magnesium selenide [F-43m], constrained to the MgPo lattice by DD-RSH-CAM => calculated direct band gap 2.894 eV [expt.: unstrained MgSe (zinc blende, F-43m): band gap = 4.05 eV (300 K)]
Al<sub>3</sub>AsSb<sub>2</sub> [I-4m2] by DFT-PBEsol => second-order elastic constant C<sub>13</sub> 44.42 GPa, second-order elastic constant C<sub>33</sub> 86.27 GPa, second-order elastic constant C<sub>44</sub> 39.73 GPa, ν<sub>VRH</sub> 0.274, Vickers hardness H<sub>V</sub> from an empirical formula 4.735 GPa, longitudinal sound velocity v<sub>l</sub> (polycrystalline) 4.966 km s⁻¹
ordered CaSe<sub>0.8</sub>Te<sub>0.2</sub> [I4/m], (001) biaxial strain, ε = -1% by PET-OMAD-S+D3(BJ) (machine-learned potential) => strain energy 2.292 meV per atom, mean in-plane normal stress in the tension-positive convention -1.493 GPa
ZrMo2B2 [I4/mmm] by DFT-PBEsol => formation energy -0.45 eV per atom